First-principles data

Hf4PtS6Se4 (P3m1) by r2SCAN+D3(BJ)-ATM → calculated band gap 0.7 eV
Zn4BaGe2Si (P4/mmm, #123) by r2SCAN meta-GGA → calculated band gap 0.0 eV
HfZrPd4 (F-43m) by HSEsol → calculated band gap 0.0 eV
SnPb2Mg2S5 (R3m, #160), at 3 GPa by DFT-LDA (remark: doubtful: the gap is so narrow that the bands may be crossed or inverted) → calculated band gap 0.1 eV